DFT results

Formula	Symmetry	Case	Functional	Remark	Smallest-magnitude principal value of the ¹²¹Sb hyperfine tensor [MHz]	Intermediate-magnitude principal value of the ¹²¹Sb hyperfine tensor [MHz]	¹²¹Sb HFC tensor principal component (largest in magnitude) [MHz]
Si-I	-	antimony-vacancy complex (SbSi–VSi), charge 0, spin 1/2, about Cs symmetry, nucleus: Sb with 3 Si at 2.57 to 2.59 Å, part of the defect, 3.58 Å from the atom with the most spin	HSE06	the ground state is unsure; the isotropic part lacks core polarization	373	396	418
corundum (Al2O3)	-	antimony at the aluminum position (SbAl), charge -1, spin 1/2, about C3 symmetry, nucleus: Sb with 3 O at 2.08 Å, part of the defect and with the most spin	HSE06	the isotropic part lacks core polarization	926	-1095	-1095
α-quartz SiO2	P3221	Sb on Si's site, charge 0, spin 1/2, about C1 symmetry, nucleus: Sb with 4 O at 1.90 to 1.99 Å, part of the defect and with the most spin	HSE06	the isotropic part lacks core polarization	9613	9715	10087
beta-Si3N4	P63/m	Sb on N's site, charge -3, spin 1/2, on the N site with 3 Si at a mean 1.74 Å, about C1 symmetry, nucleus: Sb with 3 Si at 2.39 to 2.69 Å, part of the defect and with the most spin	HSE06	this charge is never the stable one; the isotropic part lacks core polarization	-379	413	-422